formula  space group  theory  E_form [eV/atom]
TiNbW₂N₄  Pmm2  PBEsol  -1.0